Relaxed structures from a DFT study of the aqueous cleavage of the Si-O bond of Si(OH)F2-OSiH3 (a cluster model of SiO2) by H3PO4; 3 further explicit waters

They can include metastable forms and fragments. Learned potentials proposed many of the starting structures.

An intermediate (2 F, 13 H, 9 O, 1 P and 2 Si atoms, singlet), relaxed in B3LYP-D4 in a continuum of water:
27
pbc="F F F"
O 1.781 -1.144 -1.118
Si 0.699 -1.758 -0.006
F 1.082 -3.35 -0.407
F -0.862 -2.031 -0.449
O 1.091 -1.975 1.575
Si 1.165 -1.012 2.916
O -1.149 2.058 0.728
P -0.088 1.351 -0.152
O 1.146 2.272 -0.105
O -0.569 1.288 -1.637
O 0.203 -0.038 0.387
O -3.499 1.138 0.392
O -2.604 -0.324 -1.804
O 3.295 1.06 -0.596
H 2.261 -1.827 -1.611
H -0.179 -0.527 3.308
H 1.709 -1.858 4.004
H 2.071 0.141 2.7
H -2.124 1.719 0.622
H -3.378 0.598 -0.423
H 2.07 1.823 -0.316
H 2.888 0.193 -0.846
H -4.144 1.824 0.155
H -1.37 0.688 -1.807
H -2.195 -1.144 -1.469
H -3.033 -0.551 -2.644
H 3.734 1.386 -1.398

The products' complex (2 F, 13 H, 9 O, 1 P and 2 Si atoms, singlet), relaxed in B3LYP-D4 in a continuum of water:
27
pbc="F F F"
O 1.731 2.316 -0.066
Si 1.879 1.197 -1.183
F 3.349 0.581 -1.146
F 1.738 1.802 -2.648
O -2.16 1.198 0.031
Si -2.359 1.819 -1.496
O 1.344 -1.306 1.005
P 0.388 -1.279 -0.224
O -1.057 -1.215 0.112
O 0.822 -2.451 -1.147
O 0.796 -0.01 -1.092
O -0.255 2.291 1.612
O 0.195 -4.822 -0.402
O 0.732 0.155 2.98
H 0.959 2.356 0.586
H -2.768 0.747 -2.437
H -3.407 2.86 -1.409
H -1.099 2.437 -1.98
H 1.071 -0.728 1.825
H 0.324 0.967 2.588
H -1.041 1.977 1.093
H -0.51 3.13 2.026
H -0.454 -5.231 -0.997
H 0.958 -5.423 -0.409
H 0.57 -3.399 -0.849
H -1.79 0.272 0.091
H 0.043 -0.244 3.534
